DFT results

Hf2PtSe4TeS (space group Cm) | LDA (remark: doubtful: it includes the strain energy of another functional's geometry) | alloy formation enthalpy from the Cm parent compounds Hf2PtSe4Te2 and Hf2PtSe4S2 -20.60 meV per atom